At the PBE+D3(BJ) level, WMoSeSTe₂ (#156) ((2,2) superlattice) (remark: doubtful: the gap is so narrow that the bands may be inverted) shows a mean electron effective mass of 0.62 m_e.
According to PBE+D3(BJ), a sheet of TiS2 (two layers, parallel, S over Ti) has a binding energy of the two layers of 0.420 J/m².
At the r2SCAN+D3(BJ) level, Ti4Ag2LiCu (P4mm) (1 + 1 superlattice) shows a formation energy of -0.03 eV/atom.
According to vdW-DF-cx, a nanosheet of ZnAl₂S₄ (bilayer, parallel stacking, S above subsurface S) (remark: doubtful) has a work function of 3.07 eV.
At the PBE level, MgCdPbZnTe₄ (#8) ((2,2) superlattice) shows a formation energy of -0.47 eV/atom.
At the r2SCAN level, HfSn₃S₈ (#166) shows a lattice constant a of 7.381 Å, a lattice constant c of 17.99 Å, a density of 4.643 g/cm³, a mean distance to the nearest neighbour of 2.567 Å and a mean distance from S to its 3 nearest neighbours of 2.574 Å.
According to LDA, ZnCdTi₂C₂Se₂ (#25) ((1,1) superlattice) has a formation energy of -0.09 eV/atom.
According to PET-MAD-S 1.6+D3(BJ) (machine-learned potential), CdHgZn2S4 (P3m1) (2 + 2 superlattice) has a volume of 22.2 Å³/atom.
At the GW (G0W0@PBE) level, NaAgCl₂ (#123) ((1,1) superlattice) shows a theoretical band gap of 2.92 eV.
At the PBE+D3(BJ) level, a sheet of CdI2 shows an electron affinity of 3.85 eV.
According to SCAN, a nanosheet of PtSe₂ has an electron affinity of 4.29 eV.
At the PBEsol level, cubic perovskite CsHgF₃ shows a theoretical band gap of 0.41 eV.